DFT results

- bixbyite In2O3 (space group Ia-3), N on O's site, charge +2, spin 1/2, about C1 symmetry, nucleus: In with 5 O at 2.11 to 2.23 Å and 1 N at 2.32 Å, 2.32 Å from the atom with the most spin: PBEsol on HSE06 geometries e²Qq/h of ¹¹⁵In 136 MHz, ∫(ρ↑ − ρ↓) dV over the atom's Voronoi cell 0.000 electrons